compound; symmetry; case; theory; remark; ΔHf [eV per atom]
Bi2Sb2Ga2Te9; C2/m; nanosheet, layer count 1; r²SCAN+rVV10; -; -0.13
Sr2Pd5AuGa2; P4mm; -; r2SCAN meta-GGA; -; -0.66
V2TaMoS8; Imm2; -; DFT-LDA; doubtful: it includes the strain energy of another functional's geometry; -1.19
SrMg4Ag2; P42/mnm; -; DFT (PBEsol); -; -0.21
In2GaNSb2; P3m1; -; DFT (PBEsol); -; 0.20
Ti4CrPd3; P4/mmm; -; HSE06 hybrid DFT; doubtful: it includes the strain energy of another functional's geometry; -0.32
ordered GaSi0.5Ge0.5O3; P31m; -; HSE06 hybrid DFT; -; -2.00
PtAgGa2; Pmc21; -; WC; doubtful: it includes the strain energy of another functional's geometry; -0.32